| Crystal | Space group | Theory | Result |
|---|---|---|---|
| trigonal ordered PbMgS0.5Se1.5 | P3m1, #156 | GGA-PBEsol | formation energy -0.7 eV/atom |
| double perovskite cesium sodium scandium chloride | - | PBEsol+U+D3(BJ) | calculated band gap 4.0 eV |